Calculated properties

r2SCAN gives orthorhombic CsZnPO4 (space group Pnma) an n-type DOS effective mass of 0.44 m_e, a Nc at room temperature of 7.4e+18 cm^-3, a gap to the next-higher conduction band of 1.47 eV, a mh of 4.7 m_e, a hole DOS mass mdh of 9.1 m_e and an effective valence band density of states (300 K) of 6.8e+20 cm^-3. r2SCAN+rVV10 gives rhombohedral KInSbH (space group R3m) an n-type DOS effective mass of 0.14 m_e, a Nc at room temperature of 1.2e+18 cm^-3, a gap to the next-higher conduction band of 2.10 eV, a mh of 0.45 m_e, a hole DOS mass mdh of 2.1 m_e and an effective valence band density of states (300 K) of 7.9e+19 cm^-3. r2SCAN+rVV10 predicts that monoclinic C6H4N2O4 (space group P21/c) has an n-type DOS effective mass of 6.3 m_e, a Nc at room temperature of 4e+20 cm^-3, a gap to the next-higher conduction band of 0.00 eV, a mh of 6.9 m_e, a hole DOS mass mdh of 12 m_e and an effective valence band density of states (300 K) of 1e+21 cm^-3. r2SCAN+rVV10 predicts that tetragonal Cs2HgBr2F2 (space group I4/mmm) has an n-type DOS effective mass of 0.54 m_e, a Nc at room temperature of 1e+19 cm^-3, a gap to the next-higher conduction band of 3.62 eV, a mh of 2.5 m_e, a hole DOS mass mdh of 3.9 m_e and an effective valence band density of states (300 K) of 2e+20 cm^-3. r2SCAN gives monoclinic Y2CuGe2O8 (space group Cm) an n-type DOS effective mass of 12 m_e, a Nc at room temperature of 9.9e+20 cm^-3, an energy distance to the next-lowest conduction band with the same spin orientation of 0.00 eV, a mh of 9.4 m_e, a hole DOS mass mdh of 12 m_e and an effective valence band density of states (300 K) of 1.1e+21 cm^-3. r2SCAN+rVV10 gives Zn2HfCl8 (space group C2/m) an n-type DOS effective mass of 11 m_e, a Nc at room temperature of 9.8e+20 cm^-3, a gap to the next-higher conduction band of 0.56 eV, a mh of 2.1 m_e, a hole DOS mass mdh of 4.9 m_e and an effective valence band density of states (300 K) of 2.7e+20 cm^-3. r2SCAN+rVV10 gives C14H26NiO6 (space group P-1) an n-type DOS effective mass of 13 m_e, a Nc at room temperature of 1.2e+21 cm^-3, an energy distance to the next-lowest conduction band with the same spin orientation of 0.04 eV, an absolute energy difference between the majority- and minority-spin conduction band edges of 0.00 eV, a mh of 28 m_e and a hole DOS mass mdh of 8.5 m_e. r2SCAN gives tetragonal SrRuO4 (space group I41/amd) an n-type DOS effective mass of 9.5 m_e, a Nc at room temperature of 7.3e+20 cm^-3, an energy distance to the next-lowest conduction band with the same spin orientation of 0.02 eV, a mh of 7.1 m_e, a hole DOS mass mdh of 13 m_e and an effective valence band density of states (300 K) of 1.2e+21 cm^-3.